First-principles data

InGaAlP3 (space group P3m1), (11-20) surface, 5.9 Å film / DFT-PBE (remark: doubtful: it includes the strain energy of another functional's geometry) / surface energy 0.7 J m-2